DFT results

Task: estimate the r2SCAN+rVV10 result for C5H13KN2O9P2 (P-1).
Answer: elastic constant (C45) 1.4 GPa, elastic constant (C46) -1.7 GPa and elastic constant (C56) -5.0 GPa

Q: What does r2SCAN+rVV10 give for AgP2Se6V (P1)?
A: The elastic constant (C24) is 0.4 GPa, the elastic constant (C25) is 1.1 GPa, the elastic constant (C26) is -0.2 GPa, the elastic constant (C34) is 0.1 GPa, the elastic constant (C35) is 0.2 GPa and the elastic constant (C36) is -0.5 GPa.

Q: What does r2SCAN+rVV10 give for C10H7BF2N2O2 (P-1)?
A: The elastic constant (C24) is -2.3 GPa, the elastic constant (C25) is 1.1 GPa, the elastic constant (C26) is 2.7 GPa, the elastic constant (C34) is -4.9 GPa, the elastic constant (C35) is 6.1 GPa and the elastic constant (C36) is -0.1 GPa.

Q: What does r2SCAN give for Ga6Ir5Ru (Immm)?
A: The elastic constant (C11) is 370 GPa, the elastic constant (C12) is 172 GPa, the elastic constant (C13) is 195 GPa, the elastic constant (C22) is 391 GPa, the elastic constant (C23) is 172 GPa and the elastic constant (C33) is 368 GPa.

Q: What does r2SCAN give for CMn5Si (Cmcm)?
A: The elastic constant (C11) is 317 GPa, the elastic constant (C12) is 93.5 GPa, the elastic constant (C13) is 74.7 GPa, the elastic constant (C22) is 200 GPa, the elastic constant (C23) is 62.9 GPa and the elastic constant (C33) is 246 GPa.

Task: estimate the r2SCAN result for AlBaIn2Mg (I-4m2).
Answer: elastic constant (C11) 76.4 GPa, elastic constant (C12) 24.1 GPa, elastic constant (C13) 27.2 GPa, elastic constant (C33) 76.5 GPa, elastic constant (C44) 36.8 GPa and elastic constant (C66) 29.5 GPa

Q: What does r2SCAN+rVV10 give for C13H11BrO2 (P21)?
A: The elastic constant (C46) is -0.1 GPa.

Task: estimate the r2SCAN result for Ga3Mg3Zn (C2/m).
Answer: elastic constant (C46) 5.4 GPa